HSE06 gives Co4Ga3Al (R-3m) (at 1.5 GPa) a D(E) averaged from about 0.2 eV below to about 0.2 eV above EF of 0.250 states/eV per atom.
PBEsol predicts that rhombohedral Ga4AlN2As3 (No. 160) (P = 15 GPa) has a cell volume per atom of 15.5 Å³/atom.
PBEsol predicts that orthorhombic ordered SiAs0.5P0.5 (No. 38) (keeping the Ge2AsP lattice) has a calculated band gap of 0.00 eV.
HISS predicts that rhombohedral Mn2MoN (No. 160) ((11-20) biaxial strain, ε∥ = +2%, ε⊥ = 0) (remark: doubtful: the cells may be in different spin or electronic states, so their differences needn't come from the stated change) has a largest on-site spin moment of 3.605 μ_B.
HSE06 predicts that trigonal LaIrCoO6 (No. 149) (P = 8 GPa) has a largest on-site spin moment of 1.519 μ_B.
r2SCAN gives orthorhombic Mo2RhPt (No. 65) a cell volume per atom of 14.9 Å³/atom.
PBEsol predicts that tetragonal FeCo5Ga4 (No. 123) (-0.8% biaxial strain parallel to (100)) has a D(E) averaged from about 0.2 eV below to about 0.2 eV above EF of 0.560 states/eV per atom, a spin polarization ratio near the Fermi energy of 13.13 %, a largest on-site spin moment of 2.770 μ_B, an energy relative to the unstrained structure of 1.032 meV per atom and a ⟨σ∥⟩ (tension positive) of -1.426 GPa.
r2SCAN predicts that hexagonal Mg4Pt2GaPb (No. 187) (keeping the Mg4Pt2GaGe lattice) has a R at 589 nm of 49.78 %, a refractive index at a wavelength of 589 nm of 3.348, an optical extinction coefficient at a wavelength of 589 nm of 2.786, a refractive index at a wavelength of 193 nm of 1.309 and an optical extinction coefficient at a wavelength of 193 nm of 1.723.
HSE06 gives trigonal In3Al3P2As4 (No. 156) (+0.75% biaxial strain parallel to (0001)) an a of 4.140 angstrom, a length of lattice vector c of 20.16 angstrom, a density ρ of 4.369 g/cm3, an average distance from each atom to its closest neighbor of 2.487 angstrom, a min. In–1NN distance of 2.562 angstrom and a largest In–ligand distance in the first coordination shell of 2.640 angstrom.
MACE-MPA-0 (machine-learned potential) gives monoclinic Sr2CuN2O8 (No. 12) a cell volume per atom of 13.8 Å³/atom.
PET-OMat-S (machine-learned potential) predicts that Fe2NiAlC (P4/mmm) has an elastic tensor component C44 of 65.45 GPa, a Poisson's ratio (Voigt–Reuss–Hill average) of 0.290, a longitudinal wave velocity of the polycrystalline aggregate of 7.057 km s⁻¹, an aggregate shear-wave velocity VS of 3.836 km s⁻¹ and a Debye temperature ΘD from the average sound velocity of 580.9 K.
PBEsol+DMFT gives MnSi2 (Fm-3m) a largest local d moment surviving at long times in the paramagnet of 1.420 μ_B, a largest instantaneous d-shell magnetic moment of 2.208 μ_B and a quasiparticle mass enhancement 1/Z of 3.457.
r2SCAN predicts that Au2CuAlTe4 (C2) has a density ρ of 7.220 g/cm3 and an average distance from each atom to its closest neighbor of 2.599 angstrom.
PBEsol predicts that tetragonal Mg2Zr2AgPdIn2 (No. 115) has a formation enthalpy of -0.31 eV atom⁻¹.
PET-OMat-S+D3(BJ) (machine-learned potential) predicts that rhombohedral KNaSr2Cl6 (No. 146) (+1.5% [11-20] uniaxial strain) has a cell volume per atom of 30.8 Å³/atom.
PBE+U gives rhombohedral GdAg3Cl6 (No. 148) a magnetic moment of 0.70 μ_B/atom.